Simulation summary

Tl2Pd3S4 (Fmmm) by Boltzmann transport at a constant relaxation time (r²SCAN's bands fitted to HSE06's, with spin-orbit coupling) → power factor S²σ at optimal electron doping at 600 K for a relaxation time of 10 fs 44.0 μW/(cm K²), maximum n-type power factor along the best axis at 600 K (τ = 10 fs) 67.7 μW/(cm K²), peak thermoelectric power factor (PF) for holes at 600 K with a constant relaxation time of 10 fs 15.7 μW/(cm K²), p-type PF_max (best axis, 600 K, τ = 10 fs) 20.3 μW/(cm K²), conductivity mass for n-type doping of 10²¹ cm⁻³ at 600 K 0.44 mₑ, thermoelectric power for 10²¹ electrons/cm³ at 600 K assuming a constant relaxation time -77 μV/K
SnSeS (P21/m), temperature: 600, doping: 20 by a relaxation time of 10 fs in r²SCAN with spin-orbit coupling → power factor S²σ at optimal electron doping at 600 K for a relaxation time of 10 fs 44.5 μW/(cm K²), peak thermoelectric power factor (PF) for holes at 600 K with a constant relaxation time of 10 fs 14.4 μW/(cm K²)
Li2ThP2 (P-3m1), temperature: 600, doping: 21 by a relaxation time of 10 fs in r²SCAN with spin-orbit coupling → power factor S²σ at optimal electron doping at 600 K for a relaxation time of 10 fs 48.7 μW/(cm K²), peak thermoelectric power factor (PF) for holes at 600 K with a constant relaxation time of 10 fs 80.4 μW/(cm K²)
zinc-blende CuCl, temperature: 600, doping: 21 by a relaxation time of 10 fs in r²SCAN with spin-orbit coupling → power factor S²σ at optimal electron doping at 600 K for a relaxation time of 10 fs 5.9 μW/(cm K²), peak thermoelectric power factor (PF) for holes at 600 K with a constant relaxation time of 10 fs 46.4 μW/(cm K²)
Y2Cl3 (C2/m) by Boltzmann transport at a constant relaxation time (r²SCAN's bands fitted to HSE06's, with spin-orbit coupling) → power factor S²σ at optimal electron doping at 600 K for a relaxation time of 10 fs 27.3 μW/(cm K²), maximum n-type power factor along the best axis at 600 K (τ = 10 fs) 69.7 μW/(cm K²), peak thermoelectric power factor (PF) for holes at 600 K with a constant relaxation time of 10 fs 10.7 μW/(cm K²), p-type PF_max (best axis, 600 K, τ = 10 fs) 20.4 μW/(cm K²), conductivity effective mass at an electron concentration of 10²⁰ cm⁻³ and 600 K 2.23 mₑ, n-type Seebeck coefficient S (CRTA, n = 10²⁰ cm⁻³, T = 600 K) -339 μV/K
hexagonal Li3P, temperature: 600, doping: 20 by a relaxation time of 10 fs in r²SCAN with spin-orbit coupling → power factor S²σ at optimal electron doping at 600 K for a relaxation time of 10 fs 13.1 μW/(cm K²), peak thermoelectric power factor (PF) for holes at 600 K with a constant relaxation time of 10 fs 29.3 μW/(cm K²)
CsNbI6 (F-43m) by a relaxation time of 10 fs in r²SCAN with spin-orbit coupling → power factor S²σ at optimal electron doping at 600 K for a relaxation time of 10 fs 29.2 μW/(cm K²), peak thermoelectric power factor (PF) for holes at 600 K with a constant relaxation time of 10 fs 38.5 μW/(cm K²)
Li3AlP2 (P-4m2), temperature: 600, doping: 20 by a relaxation time of 10 fs in r²SCAN with spin-orbit coupling → power factor S²σ at optimal electron doping at 600 K for a relaxation time of 10 fs 24.7 μW/(cm K²), peak thermoelectric power factor (PF) for holes at 600 K with a constant relaxation time of 10 fs 39.3 μW/(cm K²)